Calculated properties

InGaZnO4 in the amorphous phase, O atom (bonded to 1 In, 1 Ga and 2 Zn at 1.87 to 2.12 Å), non-defective cell, melt-quench realization 6 | r2SCAN with semicore states (remark: such values missed their lab check; a learned potential made the glass) | quadrupole coupling C_Q of ¹⁷O 3.51 MHz